First-principles data

## hydroxylated α-Al2O3(0001) (15.3 bridging OH/nm²), Ta atom (bonded to 4 N, and to O of the surface) of intact adsorbed Ta(NtBu)(NMe2)3, coverage 0.73 × 10¹⁴ cm⁻²
r²SCAN+rVV10 results
min. Ta-N bond distance: 1.80 Å
length of the longest tantalum–nitrogen bond: 2.04 Å
adsorbate–surface Ta–O bond length: 2.60 Å
Δz above the uppermost heavy atom of the adsorbate-free surface: 2.8 Å